r²SCAN predicts that extra N atom at an interstitial site near the SiO2/Si3N4 interface (1.7 Å into the amorphous SiO2 from interface 1, bonded to 3 Si at charge +1, bonded to 2 Si at charge -3) (remark: one site in one model; includes a wider rearrangement of the stack; the defect moves or rebonds away from this site; not converged with the cell's size; its depth differs with its charge; the same calculation in HSE06 missed its lab check) has a transition level above valence band of amorphous Si3N4 (0/-1) of 0.31 eV and a transition level above valence band of amorphous Si3N4 (-1/-3) of 1.09 eV.